First-principles data

## β-Si3N4(0001) with 6.0 NH2 and 6.0 NH per nm², N atom (in C2H10N3Si; bonded to 2 C and Si) of the adsorbed product of the step N-SiH(NMe2)2* + N2H4 → N-SiH(NMe2)(NHNH2)* + HNMe2 (earlier: SiH(NMe2)3 binds at N-H and loses NMe2 as HNMe2), coverage 0.67 per nm²
r2SCAN+rVV10 results
remark: the product may have lower forms
bond length N-C: 1.45 Å
bond length N-Si: 1.73 Å
height above the adsorbate-free surface's top heavy atom: 2.7 Å

## pristine rhodium (111) substrate, N atom (in C2H6N; bonded to 2 C, and to 2 Rh of the surface) of the adsorbed product of the step SiMe3* → SiMe2* + Me* (earlier: SiMe3(NMe2) dissociates at its bond to NMe2), surface concentration Γ = 1.01 nm⁻²
r2SCAN+rVV10 results
remark: the product may have lower forms
bond length N-C: 1.46 Å
bond length N-Rh (to the surface): 2.09 Å
height above the adsorbate-free surface's top heavy atom: 1.8 Å